Simulation summary

HSE06 predicts that ordered Mg₀.₈Zn₀.₂O (space group R-3m) ((0001)-plane biaxial strain: +1.6%) has a computed bandgap energy of 5.1 eV.

PBEsol+U gives CuBiO2 (space group C2/m) a computed bandgap energy of 1.4 eV.

HSE12 predicts that BeZnSn2As4 (space group I-4) has a computed bandgap energy of 1.4 eV.

As measured, BeSe (F-43m) has a band gap of 4.0 eV. GW (G0W0 from HSE06) gives the beryllium selenide BeSe (space group P4₂/mnm) a computed bandgap energy of 4.4 eV.

HSE06 predicts that Ge₂Sn₄SiC (space group Amm2) (uniaxial strain ε = +1.6% along [100]) has a computed bandgap energy of 0.0 eV.

HSE06 gives the barium zinc silicide BaZn₂Si (space group R-3m) a computed bandgap energy of 0.0 eV.

r2SCAN predicts that intermetallic PdPt₂Bi₂ (space group R-3m) ((0001)-plane biaxial strain: +2%, cell clamped out of plane) has a computed bandgap energy of 0.0 eV.

optB88-vdW gives HfSi₂C₃ (space group P3m1) a computed bandgap energy of 1.0 eV.

r2SCAN0 predicts that the potassium strontium antimonide KSrSb (space group P4/nmm) (fixed KCaSb cell) has a computed bandgap energy of 2.9 eV.

PBEsol predicts that ordered Ba₀.₅Sr₀.₅Cd₂N₂ (space group C2/m) (remark: doubtful: it relaxed to a cell whose proportions differ from the given one's by over 8%) has a computed bandgap energy of 0.0 eV.

HSE06 gives the barium magnesium arsenide BaMg₂As₂ (space group I4/mmm) a computed bandgap energy of 1.1 eV.

r2SCAN predicts that the calcium hafnium oxide Ca₂Hf₃O₈ (space group C2/m) has a computed bandgap energy of 4.7 eV.

r2SCANh gives Hg₂AgBSe₂S₂ (space group Pmn2₁) a computed bandgap energy of 1.2 eV.

mBJ gives CsNO2 (space group Imm2) a computed bandgap energy of 4.4 eV.

LDA gives intermetallic MgHfNiZn (space group F-43m) (fixed MgHfPtZn cell) a computed bandgap energy of 0.0 eV.

r2SCAN-L predicts that ordered GaP₀.₂₅As₀.₅Sb₀.₂₅ (space group P-4m2) has a computed bandgap energy of 0.5 eV.

HSE06+D3(BJ) predicts that VHfS4 (space group P-6m2) (on the lattice of WHfS4) has a computed bandgap energy of 0.0 eV.

optB88-vdW gives the calcium lead telluride CaPb₂Te₃ (space group Immm) a computed bandgap energy of 1.2 eV.

evGW0@r2SCAN gives Y₂Ge₂O₇ (space group C2/m) ((001)-plane biaxial strain: +1%) a computed bandgap energy of 6.7 eV.

LDA predicts that intermetallic NbNi (space group P2₁/m) (fixed MoNi cell) has a computed bandgap energy of 0.0 eV.

HSE03+SOC gives Zr₂PS₂ (space group C2/m) a computed bandgap energy of 0.0 eV.

HISS predicts that the lithium zinc indium selenide LiZn₂InSe₄ (space group I-42m) has a computed bandgap energy of 2.9 eV.

evGW@r2SCAN predicts that K2SnBrI3 (space group Immm) has a computed bandgap energy of 2.0 eV.

HSE06 gives the barium niobium fluoride BaNb₂F₆ (space group P-31m) (remark: doubtful: the gap is so narrow that the bands may be crossed or inverted) a computed bandgap energy of 0.1 eV.